First-principles data

bixbyite In2O3, Y_In, charge +1, spin 1/2, on the In site with 6 O at a mean 2.19 Å, about C2 symmetry, nucleus: In with 6 O at 2.12 to 2.26 Å, 2.26 Å from the atom with the most spin, mean of 2 alike
functional: r²SCAN on HSE06 geometries
quadrupolar coupling constant CQ of ¹¹⁵In: 155 MHz
integrated spin magnetization in the atom's Voronoi volume: -0.004 electrons

InGaZnO4 (space group P2/m, #10), Si_Ga–O_i, Ga and Zn ordered in rows, charge 0, spin 1/2, about C1 symmetry, nucleus: In with 6 O at 2.14 to 2.26 Å, 3.59 Å from the atom with the most spin
functional: r²SCAN on HSE06 geometries
remark: this charge is never the stable one; the sign means little, as η is near 1
quadrupolar coupling constant CQ of ¹¹⁵In: -166 MHz